Computed values

r²SCAN+rVV10 predicts that Na2PdPtIn [Imm2] has an incompressibility of 55 GPa. DFT-r2SCAN predicts that tantalum vanadium carbide (TaV2C) [No. 63] has a computed VBM–CBM gap of 0.0 eV. DFT-r2SCAN predicts that radium niobium oxide (RaNbO3) [No. 221] has a ρ_calc of 8.56 g cm⁻³, an energy relative to the most stable decomposition products of -14 meV atom⁻¹, a cohesion energy of 6.30 eV/atom and a density of states at the Fermi energy of 0.26 per eV per atom. DFT-r2SCAN gives Li3GaN2 [Ia-3] a computed VBM–CBM gap of 3.0 eV. Measurements on it find a band gap of 4.15 eV (cubic). DFT-r2SCAN gives the Sc-Fe-Sn compound ScFe6Sn6 [No. 191] a ΔHf of -0.1 eV/atom. DFT-HSE06 gives SrCaBN2Cl [No. 160] a computed VBM–CBM gap of 3.9 eV. DFT-r2SCAN predicts that magnesium zirconium tungsten oxide (Mg20Zr9WO40) [No. 12] has a ρ_calc of 3.95 g cm⁻³ and a cohesion energy of 6.08 eV/atom. DFT-PBEsol predicts that potassium niobium oxide (KNb2O4) [No. 59] has a volume per atom of 14 Å^3/atom.